Computed values

Al3GaPSb3 (Cm), (010) face, 4.2 Å slab by DFT-HSE06 -> ionization potential (IP) 5.6 eV
AlGa2P3 (P3m1), (11-20) face, 7.7 Å slab by WC -> ionization potential (IP) 5.3 eV
Si3CGe2 (P3m1), (11-20) face, 7.3 Å slab by DFT-PBEsol -> average distance from each atom to its closest neighbor 2.143 angstrom, slab thickness between the outermost nuclei 6.844 angstrom, min. internuclear distance 1.823 angstrom
BiSbSeTe2, 2D form by DFT-r2SCAN -> CBM depth below vacuum 4.4 eV